{"compound": "ZB GaAs", "system": "Au_Ga defect, charge 0, spin 1, about C3v symmetry, nucleus: As with 4 Ga at 2.45 Å, 6.26 Å from the atom with the most spin, mean of 3 alike", "method": "HSE06", "remark": "the ground state is unsure; sensitive to the k-mesh; the isotropic part lacks core polarization; in a test radical the isotropic part was over 25% off the all-electron value", "isotropic hyperfine coupling to arsenic-75 [MHz]": 6.06, "⁷⁵As anisotropic HFCC (A∥ − A_iso)/2 [MHz]": 4.33}